compound & case & functional & remark & harmonic vibrational frequency shift on substituting ¹⁰B for the defect's ¹¹B [cm⁻¹] \\
\hline
GaN & complex of a gallium vacancy defect and a boron atom occupying a gallium lattice site (Vac$_{\mathrm{Ga}}$–B$_{\mathrm{Ga}}$), charge 0, C1 symmetry, local vibrational mode: the 5th highest of 6, in a phonon gap & r²SCAN & its lab check passed, but had no case like this; the ground state's spin is unsure & 4.6 \\